Simulation summary

r2SCAN+D4 run on Cd2SSe in P4/mmm, +1.6% uniaxial strain along [001], other dimensions held finished: energy relative to the unstrained structure = 2.175 meV per atom, uniaxial tensile stress (negative in compression) = 1.973 GPa
PET-OMAD-S (machine-learned potential) run on Hf3ZrTa2N6 in C2, +1.2% uniaxial strain along [001] finished: energy relative to the unstrained structure = 1.623 meV per atom, uniaxial tensile stress (negative in compression) = 3.922 GPa